Relaxed structures from a DFT study of Al(CH3)2 adsorbed on Al-terminated Al3Ti(110) precovered with 8.6 Br per nm²

They can include metastable forms and reference structures, such as a clean host or a free molecule. Learned potentials proposed many of the starting structures, and made any amorphous part.

A slab (Al67Br12C2H6Ti18), relaxed in rev-vdW-DF2 with the first 48 atoms held:
105
Lattice="10.842 0 0 -2.7105 12.9145 0 0 0 27.5" pbc="T T F"
Al 1.355 2.152 6
Al 4.066 2.152 6
Al 6.776 2.152 6
Al 9.487 2.152 6
Al -1.355 6.457 6
Al 1.355 6.457 6
Al 4.066 6.457 6
Al 6.776 6.457 6
Al -1.355 10.762 6
Al 1.355 10.762 6
Al 4.066 10.762 6
Al 6.776 10.762 6
Al 0 0 7.355
Ti 2.711 0 7.355
Al 5.421 0 7.355
Ti 8.132 0 7.355
Ti 0 4.305 7.355
Al 2.71 4.305 7.355
Ti 5.421 4.305 7.355
Al 8.132 4.305 7.355
Al 0 8.61 7.355
Ti 2.711 8.61 7.355
Al 5.421 8.61 7.355
Ti 8.131 8.61 7.355
Al 1.355 2.152 8.71
Al 4.066 2.152 8.71
Al 6.776 2.152 8.71
Al 9.487 2.152 8.71
Al -1.355 6.457 8.71
Al 1.355 6.457 8.71
Al 4.066 6.457 8.71
Al 6.776 6.457 8.71
Al -1.355 10.762 8.71
Al 1.355 10.762 8.71
Al 4.066 10.762 8.71
Al 6.776 10.762 8.71
Ti 0 0 10.066
Al 2.711 0 10.066
Ti 5.421 0 10.066
Al 8.132 0 10.066
Al 0 4.305 10.066
Ti 2.71 4.305 10.066
Al 5.421 4.305 10.066
Ti 8.132 4.305 10.066
Ti 0 8.61 10.066
Al 2.711 8.61 10.066
Ti 5.421 8.61 10.066
Al 8.131 8.61 10.066
Al 6.755 2.118 11.349
Al 4.072 2.129 11.362
Al 9.498 2.125 11.387
Al 1.368 2.155 11.4
Al 1.364 6.391 11.401
Al 4.09 6.401 11.409
Al -1.376 10.824 11.389
Al 4.046 10.755 11.366
Al 6.759 10.806 11.437
Al 6.788 6.48 11.547
Al -1.355 6.466 11.566
Al 1.353 10.767 11.559
Ti 2.725 0.048 12.725
Ti 5.423 4.249 12.721
Al 5.426 0.008 12.812
Ti 8.12 0.01 12.809
Al 8.139 4.105 12.805
Ti 0.009 4.217 12.754
Al 0.029 8.535 12.779
Ti 2.729 8.56 12.761
Al 5.401 8.655 12.815
Ti 8.159 8.714 12.788
Al 0.009 0.045 12.896
Al 2.712 4.261 12.92
Al 3.962 10.776 13.928
Al 4.055 2.129 14.045
Al 6.804 2.097 14.02
Al -1.164 10.843 14.047
Al 9.489 2.113 14.148
Al 1.321 6.43 14.066
Al 4.113 6.471 14.07
Al 1.361 2.107 14.174
Al 6.967 10.793 14.18
Al -1.335 7.864 14.931
Al 6.817 7.897 14.921
Al 0.938 12.246 15.045
Br -0.635 5.322 15.192
Br 6.105 5.374 15.187
Br 2.289 9.657 15.241
Br 5.17 11.88 15.724
Br 5.526 2.055 16.162
Br 2.732 6.196 16.154
Br -2.365 11.404 16.195
Br 1.887 2.521 16.639
Br 9.041 2.268 16.687
Br 6.009 8.436 17.016
Br -0.563 8.316 17.058
Br 1.073 12.151 17.341
H 0.009 5.208 18.184
Al 0.055 2.615 18.312
H 0.218 0.08 18.76
C -0.044 4.448 18.976
C 0.164 0.986 19.38
H 9.86 4.611 19.531
H 0.786 4.641 19.676
H 10.129 0.892 20.041
H 1.059 1.004 20.022

A slab (Al67Br12C2H6Ti18), relaxed in rev-vdW-DF2 with the first 48 atoms held:
105
Lattice="10.842 0 0 -2.7105 12.9145 0 0 0 27.5" pbc="T T F"
Al 1.355 2.152 6
Al 4.066 2.152 6
Al 6.776 2.152 6
Al 9.487 2.152 6
Al -1.355 6.457 6
Al 1.355 6.457 6
Al 4.066 6.457 6
Al 6.776 6.457 6
Al -1.355 10.762 6
Al 1.355 10.762 6
Al 4.066 10.762 6
Al 6.776 10.762 6
Al 0 0 7.355
Ti 2.711 0 7.355
Al 5.421 0 7.355
Ti 8.132 0 7.355
Ti 0 4.305 7.355
Al 2.71 4.305 7.355
Ti 5.421 4.305 7.355
Al 8.132 4.305 7.355
Al 0 8.61 7.355
Ti 2.711 8.61 7.355
Al 5.421 8.61 7.355
Ti 8.131 8.61 7.355
Al 1.355 2.152 8.71
Al 4.066 2.152 8.71
Al 6.776 2.152 8.71
Al 9.487 2.152 8.71
Al -1.355 6.457 8.71
Al 1.355 6.457 8.71
Al 4.066 6.457 8.71
Al 6.776 6.457 8.71
Al -1.355 10.762 8.71
Al 1.355 10.762 8.71
Al 4.066 10.762 8.71
Al 6.776 10.762 8.71
Ti 0 0 10.066
Al 2.711 0 10.066
Ti 5.421 0 10.066
Al 8.132 0 10.066
Al 0 4.305 10.066
Ti 2.71 4.305 10.066
Al 5.421 4.305 10.066
Ti 8.132 4.305 10.066
Ti 0 8.61 10.066
Al 2.711 8.61 10.066
Ti 5.421 8.61 10.066
Al 8.131 8.61 10.066
Al 4.074 2.145 11.396
Al 6.778 2.13 11.36
Al 9.496 2.14 11.357
Al 1.347 2.151 11.402
Al 1.334 6.423 11.419
Al 6.735 6.444 11.384
Al -1.311 10.789 11.371
Al 4.05 10.775 11.389
Al 6.793 10.781 11.411
Al 4.043 6.436 11.542
Al 9.459 6.473 11.529
Al 1.364 10.788 11.548
Al 8.133 4.132 12.747
Ti -0.007 4.279 12.742
Ti 5.408 12.9 12.712
Ti 2.671 0.042 12.754
Ti 5.485 4.298 12.794
Al 0.035 8.623 12.81
Ti 2.726 8.603 12.815
Ti 8.157 8.677 12.789
Al 5.421 0.042 12.87
Al 10.795 0.031 12.932
Al 2.702 4.176 12.888
Al 5.447 8.605 12.93
Al 7.185 6.549 13.908
Al -1.517 10.761 13.925
Al 6.752 2.122 14.073
Al 9.498 2.148 14.068
Al 1.537 6.381 14.063
Al 4.054 10.809 14.063
Al 1.325 2.146 14.188
Al 4.063 2.133 14.159
Al 6.72 10.782 14.19
Al 1.667 9.76 14.907
Al 3.785 7.658 15.067
Br -0.7 5.486 15.159
Al -1.669 8.056 15.169
Br 5.731 5.321 15.342
Br 0.056 11.883 15.328
Br 8.121 2.245 16.153
Br 2.51 5.692 16.206
Br 3.199 11.382 16.306
Br 0.889 2.025 16.503
Br 4.496 2.041 16.477
Br 7.021 11.463 16.643
Br 0.411 8.692 16.699
Br 4.657 8.335 17.086
Br 8.103 7.747 17.405
H -0.704 11.126 18.188
Al 7.802 10.017 18.528
C -1.312 10.776 19.032
H 5.39 10.198 19.435
H -0.707 10.063 19.614
H -1.508 11.648 19.68
C 6.33 9.747 19.787
H 6.13 8.684 19.986
H 6.593 10.223 20.745

A slab (Al67Br12C2H6Ti18), relaxed in rev-vdW-DF2 with the first 48 atoms held:
105
Lattice="10.842 0 0 -2.7105 12.9145 0 0 0 27.5" pbc="T T F"
Al 1.355 2.152 6
Al 4.066 2.152 6
Al 6.776 2.152 6
Al 9.487 2.152 6
Al -1.355 6.457 6
Al 1.355 6.457 6
Al 4.066 6.457 6
Al 6.776 6.457 6
Al -1.355 10.762 6
Al 1.355 10.762 6
Al 4.066 10.762 6
Al 6.776 10.762 6
Al 0 0 7.355
Ti 2.711 0 7.355
Al 5.421 0 7.355
Ti 8.132 0 7.355
Ti 0 4.305 7.355
Al 2.71 4.305 7.355
Ti 5.421 4.305 7.355
Al 8.132 4.305 7.355
Al 0 8.61 7.355
Ti 2.711 8.61 7.355
Al 5.421 8.61 7.355
Ti 8.131 8.61 7.355
Al 1.355 2.152 8.71
Al 4.066 2.152 8.71
Al 6.776 2.152 8.71
Al 9.487 2.152 8.71
Al -1.355 6.457 8.71
Al 1.355 6.457 8.71
Al 4.066 6.457 8.71
Al 6.776 6.457 8.71
Al -1.355 10.762 8.71
Al 1.355 10.762 8.71
Al 4.066 10.762 8.71
Al 6.776 10.762 8.71
Ti 0 0 10.066
Al 2.711 0 10.066
Ti 5.421 0 10.066
Al 8.132 0 10.066
Al 0 4.305 10.066
Ti 2.71 4.305 10.066
Al 5.421 4.305 10.066
Ti 8.132 4.305 10.066
Ti 0 8.61 10.066
Al 2.711 8.61 10.066
Ti 5.421 8.61 10.066
Al 8.131 8.61 10.066
Al 4.111 2.161 11.342
Al 1.371 6.479 11.345
Al 9.51 2.127 11.428
Al -1.341 6.468 11.415
Al 6.758 6.47 11.357
Al -1.382 10.719 11.399
Al 1.32 10.748 11.379
Al 4.039 10.762 11.417
Al 1.395 2.183 11.511
Al 4.056 6.488 11.482
Al 6.728 10.714 11.484
Al 6.809 2.173 11.554
Ti -0.038 4.32 12.827
Al 2.714 4.444 12.795
Ti 5.362 4.396 12.796
Ti 2.696 8.629 12.756
Al 5.402 8.559 12.798
Ti 8.117 8.613 12.756
Al -0.013 8.655 12.844
Al 8.122 12.703 12.791
Ti -0.004 12.894 12.814
Al 2.682 12.913 12.814
Ti 5.403 12.86 12.785
Al 8.124 4.46 12.895
Al 3.964 2.237 13.867
Al 1.158 6.483 13.901
Al 6.695 6.541 14.042
Al 9.147 2.151 14.093
Al -1.144 10.777 14.114
Al 1.526 10.761 14.086
Al 0.951 1.943 14.159
Al 9.392 6.608 14.195
Al 4.266 10.623 14.158
Al 6.886 0.624 14.975
Al 6.66 12.139 14.961
Br 5.911 3.065 15.138
Al 4.386 5.48 15.239
Br 7.817 9.731 15.256
Br 0.869 4.102 15.441
Br 2.775 7.493 15.357
Br 2.901 1.005 15.686
Br 0.407 10.43 16.271
Br 6.309 6.675 16.458
Br -0.917 6.843 16.49
Br 4.553 9.982 16.463
Al -0.218 1.46 16.593
Br 8.726 2.925 16.729
C 7.086 12.387 16.987
Br 6.112 0.287 17.132
H 6.344 11.558 17.055
Br 3.643 4.589 17.289
H 8.027 11.967 17.376
H 9.342 0.142 17.746
C 0.843 1.665 18.23
H 1.48 2.561 18.188
H 1.492 0.799 18.431
H 0.151 1.777 19.081

A slab (Al67Br12C2H6Ti18), relaxed in rev-vdW-DF2 with the first 48 atoms held:
105
Lattice="10.842 0 0 -2.7105 12.9145 0 0 0 27.5" pbc="T T F"
Al 1.355 2.152 6
Al 4.066 2.152 6
Al 6.776 2.152 6
Al 9.487 2.152 6
Al -1.355 6.457 6
Al 1.355 6.457 6
Al 4.066 6.457 6
Al 6.776 6.457 6
Al -1.355 10.762 6
Al 1.355 10.762 6
Al 4.066 10.762 6
Al 6.776 10.762 6
Al 0 0 7.355
Ti 2.711 0 7.355
Al 5.421 0 7.355
Ti 8.132 0 7.355
Ti 0 4.305 7.355
Al 2.71 4.305 7.355
Ti 5.421 4.305 7.355
Al 8.132 4.305 7.355
Al 0 8.61 7.355
Ti 2.711 8.61 7.355
Al 5.421 8.61 7.355
Ti 8.131 8.61 7.355
Al 1.355 2.152 8.71
Al 4.066 2.152 8.71
Al 6.776 2.152 8.71
Al 9.487 2.152 8.71
Al -1.355 6.457 8.71
Al 1.355 6.457 8.71
Al 4.066 6.457 8.71
Al 6.776 6.457 8.71
Al -1.355 10.762 8.71
Al 1.355 10.762 8.71
Al 4.066 10.762 8.71
Al 6.776 10.762 8.71
Ti 0 0 10.066
Al 2.711 0 10.066
Ti 5.421 0 10.066
Al 8.132 0 10.066
Al 0 4.305 10.066
Ti 2.71 4.305 10.066
Al 5.421 4.305 10.066
Ti 8.132 4.305 10.066
Ti 0 8.61 10.066
Al 2.711 8.61 10.066
Ti 5.421 8.61 10.066
Al 8.131 8.61 10.066
Al 6.755 2.118 11.349
Al 4.072 2.129 11.362
Al 9.497 2.125 11.387
Al 1.368 2.155 11.4
Al 1.364 6.391 11.401
Al 4.09 6.401 11.409
Al -1.376 10.824 11.389
Al 4.045 10.755 11.366
Al 6.758 10.806 11.437
Al 6.788 6.48 11.547
Al -1.356 6.466 11.565
Al 1.353 10.767 11.559
Ti 2.725 0.049 12.726
Ti 5.422 4.249 12.721
Al 5.426 0.009 12.812
Ti 8.12 0.01 12.808
Al 8.138 4.104 12.805
Ti 0.009 4.217 12.754
Al 0.029 8.534 12.779
Ti 2.728 8.56 12.761
Al 5.401 8.655 12.814
Ti 8.158 8.714 12.788
Al 0.009 0.045 12.896
Al 2.712 4.261 12.92
Al 3.96 10.777 13.928
Al 4.055 2.13 14.045
Al 6.803 2.096 14.021
Al -1.163 10.844 14.047
Al 9.489 2.113 14.147
Al 1.32 6.429 14.066
Al 4.112 6.471 14.069
Al 1.36 2.107 14.175
Al 6.967 10.792 14.18
Al -1.336 7.864 14.931
Al 6.816 7.896 14.92
Al 0.935 12.25 15.046
Br -0.637 5.322 15.191
Br 6.105 5.373 15.186
Br 2.289 9.657 15.241
Br 5.172 11.878 15.723
Br 5.524 2.055 16.163
Br 2.731 6.195 16.154
Br -2.364 11.404 16.195
Br 1.883 2.522 16.642
Br 9.039 2.266 16.687
Br 6.009 8.435 17.016
Br -0.563 8.314 17.058
Br 1.072 12.152 17.342
H -0.054 5.209 18.183
Al 0.05 2.616 18.314
H 0.263 0.086 18.763
C -0.049 4.449 18.978
C 0.159 0.989 19.383
H -0.96 4.595 19.582
H 0.811 4.661 19.634
H 10.101 0.868 20.008
H 1.027 1.029 20.061

A slab (Al67Br12C2H6Ti18), relaxed in rev-vdW-DF2 with the first 48 atoms held:
105
Lattice="10.842 0 0 -2.7105 12.9145 0 0 0 27.5" pbc="T T F"
Al 1.355 2.152 6
Al 4.066 2.152 6
Al 6.776 2.152 6
Al 9.487 2.152 6
Al -1.355 6.457 6
Al 1.355 6.457 6
Al 4.066 6.457 6
Al 6.776 6.457 6
Al -1.355 10.762 6
Al 1.355 10.762 6
Al 4.066 10.762 6
Al 6.776 10.762 6
Al 0 0 7.355
Ti 2.711 0 7.355
Al 5.421 0 7.355
Ti 8.132 0 7.355
Ti 0 4.305 7.355
Al 2.71 4.305 7.355
Ti 5.421 4.305 7.355
Al 8.132 4.305 7.355
Al 0 8.61 7.355
Ti 2.711 8.61 7.355
Al 5.421 8.61 7.355
Ti 8.131 8.61 7.355
Al 1.355 2.152 8.71
Al 4.066 2.152 8.71
Al 6.776 2.152 8.71
Al 9.487 2.152 8.71
Al -1.355 6.457 8.71
Al 1.355 6.457 8.71
Al 4.066 6.457 8.71
Al 6.776 6.457 8.71
Al -1.355 10.762 8.71
Al 1.355 10.762 8.71
Al 4.066 10.762 8.71
Al 6.776 10.762 8.71
Ti 0 0 10.066
Al 2.711 0 10.066
Ti 5.421 0 10.066
Al 8.132 0 10.066
Al 0 4.305 10.066
Ti 2.71 4.305 10.066
Al 5.421 4.305 10.066
Ti 8.132 4.305 10.066
Ti 0 8.61 10.066
Al 2.711 8.61 10.066
Ti 5.421 8.61 10.066
Al 8.131 8.61 10.066
Al 6.755 6.475 11.333
Al 4.107 2.142 11.408
Al 9.486 2.148 11.4
Al 1.372 2.157 11.444
Al -1.342 6.454 11.4
Al 1.369 6.478 11.404
Al -1.381 10.728 11.428
Al 1.331 10.752 11.377
Al 4.061 10.764 11.387
Al 6.803 2.169 11.527
Al 4.046 6.474 11.477
Al 6.769 10.767 11.526
Ti 5.376 4.395 12.728
Ti 8.121 8.584 12.713
Ti -0.03 4.323 12.812
Al 8.123 4.433 12.844
Al -0.013 8.584 12.83
Ti 2.707 8.612 12.754
Al 5.407 8.572 12.78
Ti 0.022 12.896 12.848
Al 2.738 12.908 12.795
Ti 5.436 12.893 12.826
Al 2.679 4.349 12.91
Al 0.029 0.044 12.981
Al 3.875 2.239 13.986
Al 1.167 6.327 14.018
Al 6.711 6.52 13.992
Al 1.478 10.695 14.049
Al 9.283 2.212 14.068
Al 4.179 10.67 14.077
Al -1.2 10.82 14.129
Al 1.193 2.288 14.209
Al 9.396 6.535 14.162
Al 7.003 0.746 15.038
Br 5.938 3.119 15.041
Al 4.338 5.576 14.997
Br 7.797 9.607 15.142
Al 6.528 11.894 15.053
Br 2.754 7.589 15.346
Br 3.718 0.385 15.567
Al 0.34 4.111 16.017
H 1.174 1.064 16.063
Br 0.321 10.161 16.182
C 1.212 2.14 16.317
Br 8.889 3.193 16.386
Br 6.166 6.756 16.368
Br 4.605 10.222 16.404
Br -1.197 6.973 16.466
H 2.174 2.329 16.801
Br 3.559 4.535 16.939
H 0.417 2.171 17.079
Br 7.493 12.372 17.113
Br 6.662 0.658 17.331
C 0.569 4.785 17.874
H 1.078 5.753 17.953
H -0.432 4.882 18.319
H 1.144 4.044 18.449

A slab (Al66Br12Ti18), relaxed in rev-vdW-DF2 with the first 48 atoms held:
96
Lattice="10.842 0 0 -2.7105 12.9145 0 0 0 27.5" pbc="T T F"
Al 1.355 2.152 6
Al 4.066 2.152 6
Al 6.776 2.152 6
Al 9.487 2.152 6
Al -1.355 6.457 6
Al 1.355 6.457 6
Al 4.066 6.457 6
Al 6.776 6.457 6
Al -1.355 10.762 6
Al 1.355 10.762 6
Al 4.066 10.762 6
Al 6.776 10.762 6
Al 0 0 7.355
Ti 2.711 0 7.355
Al 5.421 0 7.355
Ti 8.132 0 7.355
Ti 0 4.305 7.355
Al 2.71 4.305 7.355
Ti 5.421 4.305 7.355
Al 8.132 4.305 7.355
Al 0 8.61 7.355
Ti 2.711 8.61 7.355
Al 5.421 8.61 7.355
Ti 8.131 8.61 7.355
Al 1.355 2.152 8.71
Al 4.066 2.152 8.71
Al 6.776 2.152 8.71
Al 9.487 2.152 8.71
Al -1.355 6.457 8.71
Al 1.355 6.457 8.71
Al 4.066 6.457 8.71
Al 6.776 6.457 8.71
Al -1.355 10.762 8.71
Al 1.355 10.762 8.71
Al 4.066 10.762 8.71
Al 6.776 10.762 8.71
Ti 0 0 10.066
Al 2.711 0 10.066
Ti 5.421 0 10.066
Al 8.132 0 10.066
Al 0 4.305 10.066
Ti 2.71 4.305 10.066
Al 5.421 4.305 10.066
Ti 8.132 4.305 10.066
Ti 0 8.61 10.066
Al 2.711 8.61 10.066
Ti 5.421 8.61 10.066
Al 8.131 8.61 10.066
Al 4.066 2.14 11.403
Al 6.751 2.119 11.354
Al 9.497 2.121 11.399
Al 1.374 2.16 11.384
Al 1.365 6.393 11.4
Al 4.093 6.399 11.409
Al -1.377 10.823 11.39
Al 4.047 10.756 11.366
Al 6.755 10.801 11.442
Al -1.356 6.464 11.561
Al 6.787 6.474 11.555
Al 1.35 10.768 11.556
Ti 2.726 0.049 12.711
Ti 0.007 4.226 12.738
Ti 5.417 4.234 12.731
Al 5.419 0.017 12.823
Al 8.136 4.098 12.81
Al 0.03 8.529 12.783
Ti 2.73 8.561 12.758
Al 5.402 8.647 12.816
Ti 8.16 8.703 12.787
Ti 5.401 12.908 12.79
Al 0.003 0.026 12.876
Al 2.712 4.267 12.877
Al 3.962 10.773 13.92
Al 6.809 2.095 14.033
Al -1.143 10.838 14.048
Al 1.334 2.077 14.111
Al 1.319 6.423 14.063
Al 4.126 6.459 14.065
Al 9.482 2.089 14.191
Al 4.032 2.185 14.236
Al 6.984 10.772 14.195
Al -1.331 7.82 14.925
Al 6.817 7.875 14.919
Al 0.908 12.302 15.053
Br -0.599 5.289 15.203
Br 6.091 5.348 15.2
Br 2.291 9.67 15.228
Br 5.204 11.892 15.675
Br 2.741 6.269 16.137
Br 5.773 1.956 16.224
Br -2.344 11.383 16.186
Br 2.242 2.633 16.282
Br 9.415 2.135 16.551
Br -0.557 8.298 17.042
Br 6.003 8.442 17.002
Br 1.075 12.159 17.337
